Compound & Method & Length of the newly formed Ti–H bond in the first product [angstrom] & BO_Mayer(Ti–H) of the new bond in product 1 & Hirshfeld charge q(Ti) in the first product [e] & Ge-F distance (new bond, second product) [angstrom] & BO_Mayer(Ge–F) of the new bond in product 2 & q(Ge) (Hirshfeld, second product) [e] \\
\hline
exchange reaction TiF$_{4}$(g) + GeH$_{4}$(g) → TiHF$_{3}$(g) + GeH$_{3}$F(g) & ωB97X-D3(BJ) & 1.67 & 0.97 & 0.75 & 1.75 & 0.92 & 0.41 \\